Simulation summary

When a surface Pt atom (bonded to 9 Pt, and to O of the adsorbate; level with the adsorbate-free surface's top heavy atom; one of 2 alike) beside the adsorbed product of the step H2O → OH* + H* (H2O dissociates at a bond to H) on bare Pt(111) slab (at a coverage of 0.94/nm²) is calculated with r²SCAN ΔSCF on r²SCAN+rVV10 geometries (remark: the program warned about the relaxation's electronic state; the product may have lower forms), the core-level Pt 4f7/2 binding energy (from the Fermi level, calibrated to one measured line) is 71.12 eV, the core-level Pt 4f7/2 binding-energy shift (relative to the substrate's own line) is 0.06 eV, the initial-state part of the Pt 4f7/2 shift (relative to the substrate's own line) is -0.03 eV and the final-state (screening) part of the Pt 4f7/2 shift (relative to the substrate's own line) is 0.09 eV.